Computed values

HSE06 run on palladium copper antimonide (Pd5Cu2Sb) in No. 12, neutral palladium vacancy (next to 8 Pd and 4 Sb), 32-atom supercell finished: density of states within about 0.4 eV of the Fermi energy = 0.281 states/eV per atom